DFT results

crystal	symmetry	case	functional	remark	result
Bi2TiWO8	C2	N substituting for O (site 4 of 4), 12.5% N	SCAN	-	net spin magnetisation per cell 1 μB; maximum local spin moment 0.585 μB
WZ aluminum arsenide	-	aluminum-site zinc, substituted fraction x = 1/18	DFT (r2SCAN)	-	a-axis lattice constant 4.003 Å; cell parameter along the c axis 6.586 Å; average bond length at the dopant site (4 nearest neighbors) 2.454 Å; relative change in mean atomic volume -0.093 %
orthorhombic VSc₄Zr₂Te₂	Amm2	-	DFT (PBE)	-	computed energy gap 0.0 eV
monoclinic GaIn₂AsSb₂	Pm	neutral vacant indium site (site 2 of 4), 24-atom supercell	DFT (PBE)	-	computed energy gap between occupied and unoccupied states 0.000 eV
rhombohedral VZrN₂ (101̄0)	R3̄m	5.4 Å slab	DFT (LDA)	-	vacuum work function 3.6 eV
1T-titanium diselenide	P3̄m1	ultrathin sheet, layer count 1	DFT (LDA)	-	near-Fermi-level density of states (DOS, window half-width ≈ 0.2 eV) 0.322 states/eV per atom
trigonal Li₂NaH₃ (101̄0)	P3̄m1	7.9 Å slab	DFT (LDA)	-	computed smallest direct gap 2.841 eV
alpha-zinc chloride	-	-	HSE06@PBE	-	computed smallest direct gap 5.563 eV
rhombohedral GeSiCSn	R3m	-	DFT (PBE)	-	volume 19 A^3/atom
SnGeSe4	-	sheet	HSEsol	-	CBM depth below vacuum 5.6 eV
pyrochlore sodium antimonate	-	neutral vacant sodium site, 40-atom supercell	DFT (PBE)	-	mean outward displacement of first-shell atoms from the defect site 0.073 Å; greatest distance moved by any host atom 0.132 Å
orthorhombic HfGeTe₄ (110)	Cmc2₁	3.8 Å slab	DFT (LDA)	-	computed smallest direct gap 1.192 eV
monoclinic ordered W₀.₅Mo₀.₅ (001)	P2₁/m	10.4 Å slab	DFT (PBE)	-	vacuum work function 4.1 eV
rock-salt lead sulfide (001)	-	18.0 Å slab	DFT (PBEsol)	-	E_surf 0.3 J m-2
TaNbC2	P-6m2	(11-20) surface, 7.8 Å film	DFT (PBE)	-	near-Fermi-level density of states (DOS, window half-width ≈ 0.2 eV) 0.665 states/eV per atom
monoclinic ordered GeSe₀.₇₅S₀.₂₅	Pm	-	DFT (LDA)	doubtful: it includes the strain energy of another functional's geometry	GeSe–GeS mixing energy (Pnma endmembers as reference) 5.159 meV atom⁻¹